{"compound": "[Ge(H3SiO4)(OH)4]⁻ + H4SiO4 = [Ge(H3SiO4)2(OH)3]⁻ + H2O (aqueous)", "system": "ligand, in any protonation state: silicate", "method": "DLPNO-CCSD(T)/CBS//B3LYP-D4 plus ωB97M-V/SMD solvation with no outer waters", "remark": "not checked against measurements, and ωB97M-V/SMD's mean absolute error on binding constants is 9.3 log units", "decimal logarithm of the equilibrium constant K at 25 °C": 0.5}
{"compound": "α-Al2O3", "space_group": "R-3c", "system": "Ge on Al's site next to Y on Al's site, charge 0, spin 1/2, about C3 symmetry, nucleus: Y with 6 O at 2.07 to 2.27 Å, part of the defect, 2.98 Å from the atom with the most spin", "method": "hybrid DFT (HSE06)", "remark": "this charge is never the stable one; the isotropic part lacks core polarization", "⁸⁹Y principal hyperfine coupling constant (smallest in magnitude) [MHz]": 1.67, "intermediate-magnitude principal component of A(⁸⁹Y) [MHz]": 1.98, "largest-magnitude principal value of the ⁸⁹Y hyperfine tensor [MHz]": 1.98}
{"compound": "bare Ru(0001) substrate", "system": "ordered monolayer of the thiol C18H38S (R-SH → RS* + ½ H2, R = octadecyl), grafting density 5.29 molecules/nm², 1 per simulation cell", "method": "optB88-vdW on rev-vdW-DF2 geometries", "remark": "not checked against measurements; noisy by about 0.05 eV", "work function of the unfunctionalized surface [eV]": 5.31}
{"compound": "the aqueous cleavage of the Si-Si bond of SiH2-SiH2 in the ring SiH2(SiH2)4 (a cluster model of amorphous silicon) by water", "system": "3 further explicit waters, in pure water, direct path with no adduct", "method": "ωB97M-V/SMD//B3LYP-D4", "remark": "this method missed its lab check", "ΔGRC relative to isolated reactants (T = 25 °C) [kJ/mol]": 19.9, "relative Gibbs energy of transition state 1 with respect to the separated reactants, Si-O bond forming, Si-Si bond breaking and 2 H transfers, at 25 °C [kJ/mol]": 116.2, "ΔG of the intermediate vs. separated reactants (bond broken, new group bound to the center, 25 °C) [kJ/mol]": 100.1, "ΔG(TS2, 2 H transfers) vs. separated reactants at 25 °C [kJ/mol]": 102.4, "G(product complex) − G(separated reactants) at 25 °C [kJ/mol]": -52.9}
{"compound": "rutile GeO2", "space_group": "P42/mnm, no. 136", "system": "diffusion of Ge-site Hf via Ge vacancies, path: the lowest for long-range travel along one line, charge -4", "method": "DFT (PBEsol)", "remark": "a rival form or path lies close; not checked against measurements", "lowest eigenvalue of the saddle-point elastic dipole tensor relative to the orientation-averaged ground state (positive for lattice expansion) [eV]": -9.8, "ΔP2 (ΔP1 ≤ ΔP2 ≤ ΔP3), principal values of the saddle-point elastic dipole minus the orientation-averaged ground-state dipole, positive = expansive [eV]": -2.7, "highest principal value of the activation elastic dipole tensor (saddle point minus orientation-averaged ground state, positive for expansion) [eV]": 21.9}
{"compound": "S-covered Au(100) at a coverage of 0.7 S atoms/nm², starting from the clean surface", "system": "reaction S(g) → S(surface), 1.34 nm² surface cell", "method": "rev-vdW-DF2//r²SCAN+rVV10", "remark": "r2SCAN+rVV10 missed its lab check", "coverage-averaged reaction energy, 0 → this coverage [eV]": -3.77}
{"compound": "the gas-phase dissociative electron attachment e⁻ + Hf(NHMe)(NMe2)3 → Hf(NMe2)3 + NHMe⁻", "method": "r²SCAN-D4//ωB97X-D3(BJ)", "remark": "not checked against measurements", "0 K thermochemical limit for the reaction [eV]": 3.80}
{"compound": "In4AsP3", "space_group": "P-43m", "system": "interstitial Fe, an ordered alloy", "method": "r²SCAN+rVV10", "QTAIM charge of the Fe atom with the defect in the +2 charge state [e]": 0.79, "QTAIM charge of the Fe atom with the defect in the +1 charge state [e]": 0.57}
{"compound": "bare Ti(0001)", "system": "C atom (in C2H6N; bonded to 3 H and N, and to 2 Ti of the surface) of reacted SiMe2(NMe2)2 (split into C4H10NSi (on Ti), 2 × H (on Ti) and C2H6N (on Ti)), coverage 0.84 per nm²", "method": "RPBE ΔSCF on r²SCAN+rVV10 geometries", "remark": "its lab check passed, but had no case like this; other products may be lower", "C 1s BE (vs. EF, one-point calibration to experiment) [eV]": 285.90}
{"compound": "cation-codoped polar orthorhombic Hf0.5Zr0.5O2 containing Y (12.5% of cation sites) and Mo (6.25% of cation sites)", "system": "fully relaxed, one Hf13Zr13Y4Mo2O64 SQS, lowest unconstrained polarization switching pathway found for 32 f.u.", "method": "DFT (r2SCAN)", "remark": "not checked against measurements; the saddle is unconfirmed", "ferroelectric switching barrier [meV per formula unit]": 14.7}
{"compound": "amorphous In-Ga-Zn oxide (In:Ga:Zn = 1:3:6)", "system": "O atom (bonded to 1 In and 3 Zn; 2.76 Å from the defect) at an O vacancy holding one H (charge -1; as H on metal; the missing O was bonded to 1 Ga and 3 Zn; nearest metals Zn at 1.9 Å, Zn at 2.0 Å, Ga at 2.1 Å, Zn at 2.7 Å and Ga at 2.8 Å)", "method": "DFT (r2SCAN)", "remark": "such values missed their lab check; a learned potential made the glass; metals trap two of the electrons, and in HSE06 such forms are almost never as stable as charge +1", "electric quadrupole coupling constant C_Q of the O-17 nucleus [MHz]": -1.06, "quadrupolar asymmetry": 0.38}
{"compound": "clean (0001) surface of hexagonal La2O3", "system": "O atom (bonded to Ru, and to La of the surface; one of 3 alike) of intact adsorbed RuO4, adsorption density 0.83 nm⁻²", "method": "r²SCAN ΔSCF on r²SCAN+rVV10 geometries", "remark": "not checked against measurements; a little less sure, as it converged slowly", "O 1s binding energy minus that of O bonded to Ru in gaseous RuO4 [eV]": -4.27, "final-state relaxation contribution to the O 1s chemical shift from oxygen bonded to ruthenium in the free RuO4 molecule [eV]": -2.85}
{"compound": "isolated Rh adatom at the A step of stepped Hf(0001) (square microfacet)", "method": "transition-state theory on PBEsol", "remark": "the same calculation in r2SCAN+rVV10 missed its lab check on barriers", "periphery-diffusion hopping rate per path along the foot of the step at 25 °C [s⁻¹]": 0.97, "periphery-diffusion hopping rate per path along the foot of the step at 100 °C [s⁻¹]": 320, "periphery-diffusion hopping rate per path along the foot of the step at 250 °C [s⁻¹]": 240000, "periphery-diffusion hopping rate per path along the foot of the step at 400 °C [s⁻¹]": 9.3e+06}
{"compound": "gas-phase dissociative electron attachment e⁻ + TeMe(NHtBu) → Te(NHtBu)⁻ + CH3", "method": "r²SCAN-D4//ωB97X-D3(BJ)", "remark": "not checked against measurements", "0 K thermochemical limit for the reaction [eV]": 0.41}
{"compound": "4H-SiC", "system": "Mg-for-Si substitution paired with Si on the C site (Mg_Si–Si_C), 4H polytype, charge +3, Cs symmetry, local vibrational mode: the highest of 4, mainly a stretch of C-Si, in a phonon gap", "method": "PBEsol at r²SCAN's lattice", "remark": "its lab check passed, but had no case like this", "harm. freq. [1/cm]": 688}
{"compound": "HfZrO4", "space_group": "P-1", "system": "Ca on Zr's site, an ordered alloy", "method": "hybrid DFT (HSE06)", "nearest-neighbour Ca–O distance, charge state -2 [Å]": 2.20, "Ca displacement from the ideal lattice site, charge state -2 [Å]": 0.06}
{"compound": "amorphous SiOCN with 11 at.% H (Si40O40N18C10H14 model)", "system": "reaction Si-C + HBr → Si-Br + H-C of one molecule with one Si-C bond, one 2.03 Å Si–C bond chosen for a low transition state, attacked Si bonded to 1 O, 1 N and 2 C, leaving C bonded to 4 Si at 99°, 115° and 116° to the bond", "method": "transition-state theory on r²SCAN+rVV10", "remark": "not checked against measurements; the glass is a bond-switching model; the highest of 2 saddles; no tunnelling or back reaction", "lg A at 900 °C (prefactor A in s⁻¹, incl. ZPVE contribution)": 12.6}
{"compound": "pristine β-Ga2O3(010)", "system": "C atom (bonded to 3 F and C; C-F 1.32 to 1.41 Å, C-C 1.50 Å) of intact adsorbed hexafluoroacetylacetone (enol), adsorption density 0.73 nm⁻²", "method": "r²SCAN ΔSCF on r²SCAN+rVV10 geometries", "remark": "not checked against measurements; the surface is metastable, as it has a lower form; at best metastable, as a reacted form is lower; a bond of the surface opens; less sure, as electrons probably drifted into a level that the hole pulls down", "ΔEB(C 1s) relative to the free Hhfac molecule's C bonded to 3 F and C (non-H neighbours at 1.34, 1.34, 1.34 and 1.52 Å) [eV]": -0.50, "final-state (screening) part of the C 1s shift (relative to C bonded to 3 F and C in gaseous Hhfac, 1.34, 1.34, 1.34 and 1.52 Å from its heavy neighbours) [eV]": -1.18}
{"compound": "AlN (wurtzite), Mg content 8.33% and Ti content 8.33% of cation sites", "system": "(0001)-oriented film at +3% biaxial strain, single Al40Mg4Ti4N48 special quasirandom structure, lowest unconstrained polarization-switching path found for 48 formula units", "method": "DFT (r2SCAN)", "remark": "not checked against measurements", "ferroelectric switching barrier [meV per formula unit]": 64.9}
{"compound": "amorphous Ga-Zn oxide (Ga:Zn = 1:5)", "system": "O atom (bonded to 1 Ga and 3 Zn; to 1 Ga and 2 Zn without the defect; 3.70 Å from the defect) at an O vacancy holding one H (charge +1; as H on metal; the missing O was bonded to 1 Ga and 3 Zn; nearest metals Ga at 1.7 Å, Zn at 2.0 Å, Zn at 2.3 Å, Zn at 2.4 Å and Zn at 3.4 Å)", "method": "LAK on r²SCAN geometries", "remark": "such values missed their lab check; a learned potential made the glass", "electric quadrupole coupling constant C_Q of the O-17 nucleus [MHz]": -1.32}
{"compound": "h-BN", "system": "C-for-B substitution paired with a N vacancy (C_B–V_N), at the measured lattice, charge -1, spin 1/2, about C1 symmetry, nucleus: B with 2 N at 1.41 to 1.45 Å and 1 C at 1.55 Å, 1.55 Å from the atom with the most spin", "method": "r²SCAN on HSE06 geometries", "remark": "this charge is never the stable one; in a test radical the isotropic part was over 25% off the all-electron value", "a_iso(¹¹B) [MHz]": -18.0, "A_dip(¹¹B) (A∥ = A_iso + 2A_dip) [MHz]": 3.11}
{"compound": "cation-codoped polar orthorhombic ZrO2 containing Ca (3.12% of cation sites) and W (3.12% of cation sites)", "system": "no applied stress, random alloy modelled by one Zr30CaWO64 SQS, single-domain, axis convention: 1 the longest axis, 3 parallel to P on the fluorite-referenced branch", "method": "hybrid DFT (HSE06)", "remark": "not checked against measurements", "elastic constant C44 [GPa]": 85, "elastic constant C55 [GPa]": 74, "elastic constant C66 [GPa]": 114}
{"compound": "Mo", "space_group": "Im-3m, no. 229", "system": "Ir impurity", "method": "RPBE on r²SCAN geometries", "remark": "the same calculation in r2SCAN missed its lab check on differences between solutes", "Q_vac (equilibrium, from the most stable site) [eV]": 3.37}
{"compound": "rutile SnO2", "space_group": "P42/mnm", "system": "Ga on Sn's site next to N on O's site, charge -1, spin 1/2, about C2v symmetry, nucleus: O with 3 Sn at 2.04 to 2.09 Å, 2.71 Å from the atom with the most spin", "method": "hybrid DFT (HSE06)", "isotropic hyperfine interaction with the oxygen-17 nucleus [MHz]": 6.54, "¹⁷O anisotropic HFCC A_aniso (A∥ = A_iso + 2A_aniso) [MHz]": -1.09, "nuclear quadrupole coupling constant of ¹⁷O [MHz]": 6.25, "η_EFG": 0.15, "∫(ρ↑ − ρ↓) dV over the atom's Voronoi cell [electrons]": -0.001, "site-projected net spin of s character (PAW sphere) [electrons]": -0.001}
{"compound": "Ge", "space_group": "Fd-3m, no. 227", "system": "C_i at the 30° Shockley partial, Burgers vector 1/6⟨112⟩, line along ⟨110⟩, glide plane (111), core structure: glide set, with its core atoms paired along the line, one defect per 16.1 Å of line", "method": "DFT (r2SCAN)", "C nearest-neighbour distance at the dislocation core (q = -1) [Å]": 1.93, "Löwdin Q(C), core site, charge state -1 [e]": -0.61, "Hirshfeld-projected atomic moment of carbon at the dislocation core for defect charge -1 [μ_B]": 0.49, "lowest-energy site to core center distance (q = -1) [Å]": 1.9, "excess Voronoi volume of its most stable site in the clean dislocation core, for charge state -1 [%]": 3.3}
{"compound": "TiN", "space_group": "Fm-3m, no. 225", "system": "(100) cleavage through a layer of substitutional P on N sites, areal density of P 2.79 per nm² (1 every 4 planar primitive cells), neutral cell, cut across a 2.12 Å interlayer gap, mixed Ti/N termination on each face", "method": "DFT (r2SCAN)", "remark": "not checked against measurements", "change in rigid work of separation per P atom relative to the pure crystal [eV]": -1.27, "ideal cleavage strength (rigid separation) [GPa]": 27.2, "change in peak cohesive stress (σ_max − σ_max,pure)/σ_max,pure [%]": -15.1}
{"compound": "HCOOH on fluorinated bixbyite In2O3(111) (3.4 bridging F/nm²)", "system": "non-dissociative adsorption, θ = 0.56 nm⁻²", "method": "HSE06-D3//r²SCAN+rVV10", "remark": "not checked against measurements; at best metastable, as a reacted form is lower in r2SCAN+rVV10; a bond of the surface opens", "E_ads (negative for stable adsorption) [eV]": -1.33}
{"compound": "hydroxylated monoclinic HfO2(-111) with 2.3 terminal OH, 2.3 bridging OH and 2.3 H2O per nm²", "system": "reaction O-H* + Zr(NMe2)4 → O-Zr(NMe2)3* + HNMe2 (first ligand exchange), 1.31 nm² surface cell", "method": "HSE06-D3(BJ)//r²SCAN+rVV10", "remark": "r2SCAN+rVV10 missed its lab check on barriers; a barrierless path may exist; other bonds change too", "transition-state energy relative to the adsorbed state [eV]": 0.03, "apparent barrier referenced to separated reactants [eV]": -1.61, "reverse barrier from the adsorbed products [eV]": 0.18}
{"compound": "PtSi", "space_group": "Pnma", "system": "free-standing 0.95 nm diameter [001] nanowire, 28 atoms per repeat, as Pt14Si14", "method": "RPBE on rescaled r²SCAN geometries", "remark": "partly reconstructed from the ideal cut", "g(EF), electronic density of states per atom at the Fermi level [states/(eV atom)]": 0.424}
{"compound": "Hf0.5Zr0.5O2, polar orthorhombic phase (Pca21)", "system": "+1% biaxially strained (101) film, disorder represented by a single Hf16Zr16O64 SQS, concerted polarization flip along the tetragonal pathway", "method": "HSE06 on r²SCAN+rVV10 geometries", "computed bandgap (at the transition state) [eV]": 5.97}
{"compound": "a-InGaZnO (In:Ga:Zn = 1:2:1)", "system": "O atom (bonded to 2 Ga and 2 Zn at 1.95 to 2.03 Å), pristine structure from quench run 8", "method": "HSE06 on r²SCAN geometries", "remark": "such values missed their lab check; a learned potential made the glass", "electric quadrupole coupling constant C_Q of the O-17 nucleus [MHz]": -2.39}
{"compound": "reaction Ru(C6H6)(chd)* → Ru(cyclo[CH2CHCHCHCHCH])(C6H6)* + H* on Al/Ru-terminated RuAl(110)", "system": "chd: 1,3-cyclohexadiene", "method": "harmonic transition-state theory on optB88-vdW//rev-vdW-DF2", "remark": "the same calculation in rev-vdW-DF2 missed its lab check on barriers; the barrier may be too low, as DFT didn't follow the whole path", "log10 of the forward rate coefficient in s⁻¹ at 200 °C": 7.8, "log10 of the forward rate coefficient in s⁻¹ at 300 °C": 8.7, "log10 of the forward rate coefficient in s⁻¹ at 400 °C": 9.2, "log10 of the reaction probability per incident gas molecule at 300 °C": -0.1}